With r²SCAN+rVV10, we obtain for the 121Sb Mössbauer spectrum of Rb4Sb2S5 [Cm, no. 8] a mean isomer shift against InSb of -2.11 mm/s.